Computed values

DFT-LDA run on O-deficient, K-doped monoclinic HfO2 (P21/c), 6.25% of cation sites holding K and 4.69% of O sites empty for charge neutrality, stress-free, Hf30K2O61 SQS supercell, one configuration (remark: not checked against measurements; the polar phase is strongly distorted) finished: ΔE relative to the polar Pca2_1 phase = -36.1 meV per formula unit
PBEsol on HSE06 geometries run on Al2O3 on 4H-SiC(0001), O vacancy (charge +2; 1.8 Å into the amorphous Al2O3 from the interface at the C face (000-1) of 4H-SiC; nearest its centre are O at 2.1 Å, Al at 2.1 Å and O at 2.5 Å) in a stack (remark: atoms' shifts narrowly missed their lab check; one small model of the interface; includes a wider rearrangement of the stack; atoms move off their sites) finished: defect-induced initial-state O 1s core-level shift for one atom 3.2 Å from the defect center = -0.24 eV, defect-induced initial-state C 1s core-level shift for one atom 3.3 Å from the defect center = 0.98 eV, defect-induced initial-state O 1s core-level shift for one atom 3.3 Å from the defect center = 0.51 eV, defect-induced initial-state C 1s core-level shift for one atom 3.5 Å from the defect center = 0.44 eV, defect-induced initial-state Al 2p core-level shift for one atom 3.5 Å from the defect center = 0.27 eV
LAK on r2SCAN geometries run on amorphous In-Ga-Zn oxide (In:Ga:Zn = 2:3:1), In atom (bonded to 5 O; to 6 O without the defect; 2.33 Å from the defect) at an O vacancy (charge 0; the missing O was bonded to 1 In and 2 Ga; nearest metals Ga at 1.6 Å, Ga at 1.6 Å, In at 2.3 Å, Ga at 3.5 Å and Ga at 3.8 Å) (remark: such values missed their lab check, which had only other elements; a learned potential made the glass; the sign means little, as η is near 1) finished: ¹¹⁵In nuclear quadrupole coupling constant (C_Q) = 144 MHz
r2SCAN ΔSCF on r2SCAN+rVV10 geometries run on hydroxylated monoclinic HfO2(-111), with 2.3 terminal OH and 2.3 bridging OH per nm², surface O atom (bonded to 3 Hf, and to Si of the adsorbate; 0.9 Å below the adsorbate-free surface's top heavy atom) beside intact adsorbed SiH2(NEt2)2, coverage 0.57 per nm² (remark: its lab check passed, but had no case like this) finished: O 1s binding energy (referenced to the vacuum level of the adsorbate-free surface, calibrated to one measured line) = 536.07 eV, ΔBE(O 1s) vs. the substrate peak = 0.87 eV, initial-state contribution to the O 1s core-level shift relative to the substrate peak = 0.53 eV, core-hole screening contribution to the O 1s BE shift relative to the substrate signal = 0.34 eV